Calculated properties

- alpha-quartz SiO2 (P3221), Al on Si's site next to interstitial K, charge +1, spin 1/2, about C1 symmetry, nucleus: O with 2 Si at 1.61 to 1.63 Å, 4.84 Å from the atom with the most spin: DFT-HSE06 (remark: HSE06, which gave the structure, may spread the hole too far) p contribution to the site's PAW-sphere spin magnetisation 0.013 electrons